[PBEsol] CaZn2GaAl(100) [Imm2], 6.1-Å-thick slab: work function = 3.80 eV
[HSE12s+SOC] CaPdPtGe2(100) [I-4m2], 6.4-Å-thick slab: work function = 3.97 eV
[HSE06] Y5PdCu4(110) [P4/mmm], 9.7-Å-thick slab: work function = 3.20 eV
[r²SCAN] Mg2GaAl2(100) [P2/m], 13.0-Å-thick slab: work function = 3.71 eV
[PBEsol] Rh, (001) film, about 9 Å thick: work function = 5.20 eV
[HSE06] Ca2Sn2AsP, (110)-oriented slab, approximately 12 Å thick, with Y on the outermost Ca sites: work function = 3.70 eV
[PBEsol] Sr5Au4Ge(101) [P4/mmm], 11.0-Å-thick slab: work function = 3.26 eV
[TASK] VB3(11-20) [R-3m], 7.3-Å-thick slab: work function = 4.51 eV
[r²SCAN] PtNi8 [I4/mmm], (101) surface, 12.8 Å film: work function = 4.58 eV
[r²SCAN] CuAl2Se4 [I-42m], (101) surface, 4.8 Å film: work function = 6.11 eV
[HSE12s] MgScAu2(110) [Fm-3m], 11.7-Å-thick slab: work function = 3.90 eV
[WC] MgZrPdZn(110) [F-43m], 4.6-Å-thick slab: work function = 3.38 eV